Simulation summary

Nb2 Ru1 Ta2 in C2/m, monoclinic was studied in r2SCAN, where its Ta–neighbour distance averaged over the 8 closest atoms equals 2.823 Å. Nb5 Sc1 Ta3 in Imm2, orthorhombic was studied in r2SCAN, where its Ta–neighbour distance averaged over the 8 closest atoms equals 2.882 Å.